With DFT-PBEsol, we obtain for triclinic Ag3Co4Ru (P1, No. 1) a computed E_g of 0.00 eV. With DFT-HSE06, we obtain for the (0 1 0) facet of monoclinic Ti3Zr2Ge4 (P21/c, No. 14) (13.8 Å film) a computed E_g of 0.00 eV. With revTPSS, we obtain for a (110) film of AgBr (about 14 Å thick) a computed E_g of 0.85 eV. Calculations on the (1 0 0) facet of orthorhombic AuNb (Cmme, No. 67) (3.6 Å film) with PBEsol+DMFT yield a computed E_g of 0.00 eV. With DFT (LDA), we obtain for the (10-10) facet of trigonal NbTa2C3 (P-3m1, No. 164) (10.9 Å film) a computed E_g of 0.00 eV. Calculations on a freestanding sheet of monoclinic Hf5Se6Te4 (Cm, No. 8) (1 layer) with HSE06+D3(BJ) yield a computed E_g of 0.50 eV. Calculations on orthorhombic La2MgO4 (Cmce, No. 64) with LAK yield a computed E_g of 3.92 eV. With DFT-HSE06, we obtain for the (11-20) facet of rhombohedral Al2PSb (R3m, No. 160) (8.2 Å film) a computed E_g of 1.45 eV. With DFT-HSE06, we obtain for the (1 0 0) facet of tetragonal InBa2O3Br (P4/nmm, No. 129) (8.5 Å film) a computed E_g of 2.71 eV. Calculations on Ni2Al5 (C2/c) with TASK yield a computed E_g of 0.00 eV. With DFT-PBEsol, we obtain for the (0 0 1) facet of triclinic Ba2PN3 (P-1, No. 2) (12.5 Å film) a computed E_g of 1.85 eV. Calculations on monoclinic WMoV4Ti2Si4 (Cm, No. 8) with r²SCAN+SOC yield a computed E_g of 0.00 eV. With r²SCAN+SOC, we obtain for hexagonal TiHfSi (P-62m, No. 189) a computed E_g of 0.00 eV. With r²SCAN+rVV10, we obtain for a freestanding sheet of monoclinic Pb2CaBr6 (C2/m, No. 12) (1 layer) a computed E_g of 3.61 eV. With DFT-PBEsol, we obtain for a (110)-oriented film of InP (indium phosphide) (about 10 Å thick) a computed E_g of 1.00 eV. Calculations on the (010) surface of Sn3GeSi2 (Cm) (4.2 Å film, hydrogen-capped) with DFT-HSE06 yield a computed E_g of 2.43 eV. With PBEsol+DMFT, we obtain for the (1 0 0) facet of tetragonal IrFe7 (I4/mmm, No. 139) (4.0 Å film) a computed E_g of 0.00 eV. With DFT-HSE06, we obtain for RbNbCl6 (R-3) a computed E_g of 3.43 eV. Calculations on Hf5CN4 (C2/m) with MGGAC yield a computed E_g of 0.00 eV. Calculations on LaIr2GeP (P4/nmm) with DFT-HSE06 yield a computed E_g of 0.00 eV. Calculations on tetragonal VNbB2 (I41md, No. 109) with DFT-PBEsol yield a computed E_g of 0.00 eV. With r²SCAN+rVV10, we obtain for tetragonal CoIrGe4 (P4/mmm, No. 123) a computed E_g of 0.00 eV. With evGW0@r²SCAN, we obtain for monoclinic Rb2Te5 (C2/m, No. 12) a computed E_g of 1.32 eV. With DFT-r2SCAN, we obtain for the (0 0 1) facet of orthorhombic AuBa2Se (Cmcm, No. 63) (11.8 Å film) a computed E_g of 0.00 eV.